At the DFT-LDA level, S_N (site 1 of 2) in Ga5AlN2As4 [Cm] (substitution level 1/6) shows a near-Fermi-level density of states (DOS, window half-width ≈ 0.4 eV) of 0.112 states/eV per atom.

At the GGA-PBEsol level, Ag_Ni (site 4 of 4) in RuCo7Ni4 [P3m1] (25% Ag doping) (remark: doubtful) shows a near-Fermi-level density of states (DOS, window half-width ≈ 0.4 eV) of 1.066 states/eV per atom, a DOS spin polarization near EF of -47.07 % and a net spin magnetization integrated over the cell of 12.84 μ_B.

At the GGA-PBEsol level, CaCr2B6 [Immm] shows a near-Fermi-level density of states (DOS, window half-width ≈ 0.4 eV) of 0.427 states/eV per atom.

At the r²SCAN level, Pt2B [P63/mmc] shows a near-Fermi-level density of states (DOS, window half-width ≈ 0.4 eV) of 0.487 states/eV per atom.

According to GGA-PBEsol, H substituting for O (next to 2 Nb and 1 V) in VNbO4 [P-421m] (12.5% H) has a near-Fermi-level density of states (DOS, window half-width ≈ 0.4 eV) of 0.412 states/eV per atom, a DOS spin polarization near EF of 41.95 %, a net spin magnetization integrated over the cell of 4.989 μ_B and a largest local spin magnetic moment μ_spin of 1.921 μ_B.

At the r²SCAN level, Ni_Co in Nb2Fe3Co [R-3m] (substitution level 1/4) shows a near-Fermi-level density of states (DOS, window half-width ≈ 0.4 eV) of 1.069 states/eV per atom, a DOS spin polarization near EF of 10.07 %, a net spin magnetization integrated over the cell of 35.83 μ_B and a largest local spin magnetic moment μ_spin of 2.622 μ_B.

According to GGA-PBEsol, neutral V_In (10-fold site) in In10Sn4Bi [I4/m] (calculated in a cell of 30 atoms) (remark: doubtful) has a near-Fermi-level density of states (DOS, window half-width ≈ 0.4 eV) of 0.398 states/eV per atom.

According to r²SCAN, neutral V_Se (next to 1 Ta and 2 Zr) in a sheet of HfZrTa2Se8 (calculated in a cell of 36 atoms) has a near-Fermi-level density of states (DOS, window half-width ≈ 0.4 eV) of 0.292 states/eV per atom.